First-principles data

| Compound | Case | Functional | Remark | Mean Ti polar displacement ⟨ua⟩ [Å] | Mean polar displacement Δ_Ti along b [Å] | Mean Ti polar displacement ⟨uc⟩ [Å] | Ionic dipole moment per unit volume from formal charges [μC/cm²] |
|---|---|---|---|---|---|---|---|
| rutile-phase TiO2 containing 2 Al in place of Ti and 1 vacant O site per 8 formula units | (110) film, biaxial strain ε = +1%, minimum-energy configuration among those sampled, Cm space group, ideal rutile coordinates with a ≤ b | r2SCAN+rVV10 | not checked against measurements; undoped rutile TiO2 comes out much too soft; includes local shifts around the defects | 0.031 | 0.031 | 0.056 | 11.7 |